Computed values

With DFT (r2SCAN), we obtain for KCu₂(SO₄)₂(OH)·H₂O in #8 an electron density-of-states effective mass of 24 m_e, an effective density of states in the conduction band at room temperature of 2.9e+21 cm⁻³, a separation between the lowest conduction band and the next one of the same spin of 3.47 eV, a hole eff. mass of 8.1 m_e, an effective hole mass for density of states calculations of 7.8 m_e and an effective density of states in the valence band at room temperature of 5.5e+20 cm⁻³.